DFT results

formula; space group; method; E_f [eV per atom]
C18H12MnN2O4; P-1; r²SCAN+rVV10; -0.25
triclinic C12H10N10Zn; P-1; r²SCAN+rVV10; 0.08
hexagonal Ta6MnGa2; P-62m; DFT (r2SCAN); -0.18
orthorhombic sodium vanadyl phosphate; Pnma; r²SCAN+U; -2.52